First-principles data

| Crystal | Method | Remark | Thermochemical threshold at 0 K [eV] |
|---|---|---|---|
| O-loss channel forming POBr⁻ in DEA to gaseous PO2Br | PBE0-D3(BJ)//ωB97X-D3(BJ) | not checked against measurements | 3.23 |
| gas-phase dissociative ionization e⁻ + HfCpBr2 → HfCpBr⁺ + Br + 2 e⁻ | r²SCAN-D4//ωB97X-D3(BJ) | not checked against measurements | 11.13 |